Calculated properties

Q: What does r2SCAN+rVV10 give for MoO3·H2O in P-1?
A: The average electron effective mass is 6.50 m₀.

Task: estimate the DFT (r2SCAN) result for NpTaO4 in P2/c.
Answer: average electron effective mass 2.70 m₀

Q: What does r2SCAN+rVV10 give for Cs2AgVS4 in Fddd?
A: The average electron effective mass is 5.10 m₀.

Task: estimate the r2SCAN+U result for ZnFeAs2O7 in P21/c.
Answer: average electron effective mass 0.37 m₀

Task: estimate the r2SCAN+rVV10 result for Tl3Sc2CrSe6 in C2/m.
Answer: average electron effective mass 2.30 m₀

Task: estimate the r2SCAN+rVV10 result for K2Ag2SnSe4 in P2/c.
Answer: average electron effective mass 0.24 m₀

Q: What does DFT (r2SCAN) give for Pb2TmSbO6 in R-3?
A: The average electron effective mass is 0.42 m₀.

Q: What does DFT (r2SCAN) give for ordered Ba1.5Sr1.5MoN4 in P212121?
A: The average electron effective mass is 1.20 m₀.

Q: What does r2SCAN+rVV10 give for Cs3Ce2ScTe6 in C2/m?
A: The average electron effective mass is 1.80 m₀.

Q: What does r2SCAN+rVV10 give for C12H9CoO4 in C2/c?
A: The average electron effective mass is 2.40 m₀.

Q: What does r2SCAN+rVV10 give for RbLiUSe3 in Cmcm?
A: The average electron effective mass is 7.50 m₀.

Q: What does r2SCAN+U give for Sr8MgMn6O20 in P1?
A: The average electron effective mass is 6.60 m₀.

Task: estimate the r2SCAN+rVV10 result for Cs2BiBr5 in Pnma.
Answer: average electron effective mass 2.00 m₀

Q: What does r2SCAN+rVV10 give for C12H16Cl4N2O6Pt in P-1?
A: The average electron effective mass is 2.70 m₀.

Q: What does r2SCAN+rVV10 give for C13H22O in P21?
A: The average electron effective mass is 11.00 m₀.

Q: What does r2SCAN+rVV10 give for C18H20O8P2Pb in C2?
A: The average electron effective mass is 4.30 m₀.

Task: estimate the r2SCAN+U+rVV10 result for Fr3CoBr5 in I4/mcm.
Answer: average electron effective mass 19.00 m₀

Task: estimate the r2SCAN+rVV10 result for C2H5N5 in P21/c.
Answer: average electron effective mass 1.90 m₀

Q: What does DFT (r2SCAN) give for Bi2CmO4Cl in P4/mmm?
A: The average electron effective mass is 0.30 m₀.

Task: estimate the r2SCAN+rVV10 result for BaCa2CdCl8 in P2/m.
Answer: average electron effective mass 0.69 m₀

Q: What does r2SCAN+rVV10 give for CsRbNaAs in P-3m1?
A: The average electron effective mass is 0.18 m₀.

Q: What does DFT (r2SCAN) give for CdGa4As4S in R3m?
A: The average electron effective mass is 0.07 m₀.

Task: estimate the r2SCAN+rVV10 result for SbI2F6 in P-1.
Answer: average electron effective mass 18.00 m₀

Q: What does r2SCAN+rVV10 give for TlCdBr3 in Pnma?
A: The average electron effective mass is 0.68 m₀.